Simulation summary

crystal	space group	system	theory	remark	surface energy [J/m2]
CeSm2Ru2	C2/c	(20-1) face	r2SCAN	-	0.98
Sb2B9N9	P321	(11-22) face	r2SCAN+rVV10	may be polar	2.12
Zr3P6O17F8	P2_1/m	(100) face	r2SCAN+rVV10	-	0.14
calcium metasilicate	P2_1/m	(11-1) face	r2SCAN	-	0.52
Cu3AsTe4	Cm	(001) face	r2SCAN+rVV10	-	0.37
CrRhPt2	P4/mmm	(111) face	r2SCAN	-	1.99
Ti12Mn12N5	F-43m	(111) surface	r2SCAN	-	2.04
SnSb2Te4	R-3m	(0001) face	r2SCAN+rVV10	-	0.16
Zn4Ge4SbAs7	F-43m	(111) face	r2SCAN	-	0.36
Fe2TiGa	Fm-3m	(111) surface	r2SCAN	-	1.91
Nb2Fe	P-3m1	(0001) face	r2SCAN	-	2.43
Ti5Fe6Ga	Cmmm	(132) face, without spin polarization	r2SCAN	-	2.89
MgScZrN3	Cmcm	(001) face	r2SCAN	-	1.33
Cs2KAs	F-43m	(331) face	r2SCAN	perhaps lowered by a distortion	0.19
Sc2Mn3Fe	P6_3/mmc	(11-20) face	PBEsol	-	2.40
Cr2Mn3	I4/mmm	(105) face	r2SCAN+rVV10	-	2.16
TiMoMnRu3Ga2	Cmme	(010) face	PBEsol	-	2.45
TaNiB	Pmmn	(102) face, without spin polarization	r2SCAN	-	2.98
Mg2V3Mo6N12	P-31m	(2-1-12) face	PBEsol	-	2.09
Cu2RhIrRe2S8	I-4	(100) face	r2SCAN	may be polar	0.90
SmGdCrNiSi4	Pmmn	(012) face	r2SCAN	-	1.60
Si3B22C4	P1	(01-1) face	r2SCAN	-	2.50
CaTcSiO5	C2/c	(100) face	r2SCAN	-	1.12
Sr4RuO6	R-3c	(10-11) surface	r2SCAN	-	1.14